Simulation summary

At the DFT (PBEsol) level, LaScRhSi2 (space group I-4m2) shows a DOS near E_F (about ±0.4 eV) of 0.429 states/eV per atom.
According to HSE06 hybrid DFT, a ZnRu4Ti3(11-20) slab (space group R-3m) (t_film = 8.6 Å) has a computed VBM–CBM gap of 0.0 eV.
At the r2SCAN meta-GGA level, Pd3CoFe2 (space group P4/mmm) shows a volume per atom of 14 Å3/atom.
According to mBEEF, Pb2CdSSe2 (space group I4mm) (remark: doubtful: it includes the strain energy of another functional's geometry) has an enthalpy of formation of -0.5 eV/atom.
At the rVV10 level, ZnRh2La2 (space group C2/c) (remark: doubtful: it includes the strain energy of another functional's geometry) shows an enthalpy of formation of -0.7 eV/atom.
At the HSE06 hybrid DFT level, AlMo2WN4 (space group P3m1) shows a DOS near E_F (about ±0.2 eV) of 0.444 states/eV per atom.
According to r2SCAN+SOC, a NbZr3Hf(010) slab (space group P-1) (t_film = 14.0 Å) has a DOS near E_F (about ±0.2 eV) of 1.229 states/eV per atom.
At the r2SCAN meta-GGA level, a 2D sheet of NbTe2 (space group P-6m2) (2-layer) shows a work function Φ of 5.2 eV.
According to WC, a Sn2Pd4La(100) slab (space group P42/mnm) (t_film = 12.0 Å) has a work function Φ of 3.0 eV.
According to HISS, ordered MnCo4Al1.5In1.5 (space group Pm) has a magnetization M of 1.2 μB/atom.
According to SCAN, Zn2HgTe3 (space group Imm2) (remark: doubtful: it includes the strain energy of another functional's geometry) has an enthalpy of formation of -0.4 eV/atom.
According to DFT-LDA, a CuCa2Ge2(010) slab (space group C2/m) (t_film = 8.6 Å) has a DOS near E_F (about ±0.2 eV) of 0.457 states/eV per atom.
According to HSE12, the (010) surface of BaTeI (space group Immm) (6.5 Å film) has a computed direct gap E_g,dir of 3.082 eV.
At the r2SCAN meta-GGA level, Ge(Sn) (site 2 of 3) in ordered Sn0.4Si0.6 (space group I-4m2) (on 1 of 12 sublattice sites) shows a unit-cell edge length a of 4.141 angstrom, a lattice parameter c of 29.45 angstrom, an average of the 4 shortest interatomic distances from the doping site of 2.441 angstrom and a change in average atomic volume of -1.595 %.
According to WC, a Ti3Ge(010) slab (space group Cmcm) (t_film = 9.1 Å) (remark: doubtful: it includes the strain energy of another functional's geometry) has a surface energy γ of 1.9 J m-2.
According to EAM (force field), NiCo2Ta (space group R-3m) (remark: without LO-TO splitting) has a top zone-centre optical mode of 295 cm-1.
At the DFT (PBEsol) level, Ni(Pt) in PtIrGe (space group F-43m) (on 1 of 8 sublattice sites) shows a DOS near E_F (about ±0.4 eV) of 0.357 states/eV per atom.
At the DFT (PBEsol) level, PtLaBN (space group P4/nmm) shows a DOS near E_F (about ±0.2 eV) of 0.309 states/eV per atom, a Hill-averaged shear modulus G_H of 87.17 GPa, a VRH-averaged elastic modulus E of 226.0 GPa, a c11 of 266.6 GPa, a c12 of 166.3 GPa and a c13 of 109.3 GPa.
At the DFT (PBEsol) level, Cd(Mn) in full-Heusler Co2MnGe (on 1 of 8 sublattice sites) shows a DOS near E_F (about ±0.4 eV) of 0.460 states/eV per atom, a spin polarisation near the Fermi level of 52.05 %, a net spin magnetization integrated over the cell of 35.01 Bohr magnetons and a max. atomic spin moment m_s of 3.005 Bohr magnetons.
At the r2SCAN meta-GGA level, ordered FeCu2Al2.5In1.5 (space group C2) shows a volume per atom of 16 Å3/atom.
At the r2SCAN meta-GGA level, an ordered Hf0.2Ti0.8C(100) slab (space group C2/m) (t_film = 8.9 Å) shows a DOS near E_F (about ±0.2 eV) of 0.498 states/eV per atom.
According to N12, ordered W0.2Mo0.8S0.8Se1.2 (space group Cm) has an average electron effective mass of 0.70 mₑ.
At the r2SCAN meta-GGA level, an Y2SrS3(11-20) slab (space group P-3m1) (t_film = 7.9 Å) shows a DOS near E_F (about ±0.2 eV) of 0.497 states/eV per atom.
At the r2SCAN meta-GGA level, a (100) surface slab of AgMgRbTe2 (ca. 9 Å thick, outermost tellurium exchanged for selenium) shows an E_vac − E_VBM of 4.1 eV.
At the WC level, Cd(Al) (site 1 of 2) in TaAlBa2O6 (space group R-3m) (on 1 of 4 sublattice sites) (remark: doubtful: it includes the strain energy of another functional's geometry) shows a substitution energy of 6.6 eV.
According to MACE-MPA-0 (machine-learned potential), LaInZnTe3 (space group P21/m) has an enthalpy of formation of -0.8 eV/atom.
According to r2SCAN+rVV10, Ti(Sn) (site 1 of 2) in SnS2 (space group R-3m) (on 1 of 12 sublattice sites) has a unit-cell edge length a of 3.649 angstrom, a lattice parameter c of 53.56 angstrom, an average of the 6 shortest interatomic distances from the doping site of 2.482 angstrom and a change in average atomic volume of -0.948 %.
At the MACE-MPA-0 (machine-learned potential) level, neutral Sc(i) in IrScBaO6 (space group P312) (27-atom host supercell, chemical potentials taken from the elemental phases) shows a formation energy E_f of -7.5 eV.
According to r2SCAN meta-GGA, P(S) in NaCNS (space group Pnma) (on 1 of 8 sublattice sites) has a substitution energy of 2.2 eV.
At the r2SCAN meta-GGA level, a ZnLiRbO2(100) slab (space group I-4m2) (t_film = 5.2 Å) shows an electron affinity (EA) of 2.2 eV.
According to PET-OMat-S (machine-learned potential), Co2NbScSb2 (space group Pmn21) has a volume per atom of 18 Å3/atom.
At the r2SCAN meta-GGA level, Hf5Ti3C2N4 (space group P1) shows an average distance d_avg from Ti to the 4 nearest atoms of 2.184 angstrom.